Calculated properties

Be7 Cd1 S5 Se3 (P3m1), biaxially strained by +1.5% in the (0001) plane, cell otherwise fixed by DFT-PBEsol → computed band gap Eg 1.92 eV
As2 Sn1 Zn1 (R3m) by MGGAC → computed band gap Eg 0.23 eV [observed: As2 Sn1 Zn1 (high-temperature): band gap = 0.7 eV (298 K, approximate)]
Al4 As2 P1 Sb1 (I-42m), uniaxial strain ε = +2% along [100] by rMGGAC → computed band gap Eg 1.88 eV
Al2 Ba2 Cd1 O6 (C2/m) by HISS → computed band gap Eg 4.54 eV
Ag1 Ti1 Zr2 (P4/mmm), in the unit cell of Zr2TiCu by DFT (r2SCAN) → computed band gap Eg 0.00 eV
Ag2 Be1 Ge1 Te4 (I-42m) by hybrid DFT (HSE06) (remark: doubtful) → computed band gap Eg 0.25 eV
As1 Cu1 S1 (Pmn21) by HSE03+SOC → computed band gap Eg 0.00 eV
NiO2 (P63mc), +0.75% biaxial strain in the (0001) plane by Hartree-Fock → computed band gap Eg 11.41 eV